According to HSE06 hybrid DFT, Sb incorporated on the Sn sublattice (next to 1 Pt and 1 Sn) in Sr3PtSn3 (space group P-1) (1 in 12) has a substitution energy of -0.69 eV. At the GGA-PBEsol level, Ru incorporated on the Fe sublattice (13-fold site) in Fe4Co2SnSi (space group P-4m2) (1 in 16) shows a substitution energy of 0.09 eV.